Simulation summary

Al$_6$P$_3$AsSb$_2$ (P3m1), Hg$_{Al}$ defect (site 4 of 6), 1/18 substitution; DFT-PBEsol (remark: doubtful: the moment doesn't fit the electron count, so bands are partly filled on this k-mesh); total spin magnetic moment of the cell: 0.640 μB; maximum site-projected spin moment: 0.044 μB
Cs4FeO3 (P-1), Au substituting for Fe, 1 in 4; MS-PBEl; total spin magnetic moment of the cell: 11 μB; maximum site-projected spin moment: 3.398 μB
UScS3 (Cmcm), Cd substituting for Sc, 1 in 6; DFT-HSE06; total spin magnetic moment of the cell: 16.5 μB; maximum site-projected spin moment: 2.402 μB
2H-YCuO2 (P63/mmc), P substituting for Cu, 1 in 8; r2SCAN+rVV10; total spin magnetic moment of the cell: 2 μB; maximum site-projected spin moment: 0.480 μB
pyrochlore gadolinium stannate, Si$_{O}$ defect (next to 4 Gd), 1/28 substitution; DFT-PBEsol; total spin magnetic moment of the cell: 58 μB; maximum site-projected spin moment: 6.850 μB
dimagnesium silicate (Mg$_2$SiO$_4$) (Cmc2$_1$), Sc$_{Mg}$ defect (4-fold site), 1/12 substitution; r2SCAN+D3(BJ); total spin magnetic moment of the cell: 0.958 μB; maximum site-projected spin moment: 0.580 μB
Nb$_3$HfO$_6$ (R-3), La$_{Hf}$ defect, 1/4 substitution; DFT-r2SCAN; total spin magnetic moment of the cell: 1 μB; maximum site-projected spin moment: 0.125 μB
InGa4NAs4 (R3m), neutral N vacancy, 40-atom cell; DFT-HSE06 (remark: doubtful); total spin magnetic moment of the cell: 0.250 μB; maximum site-projected spin moment: 0.009 μB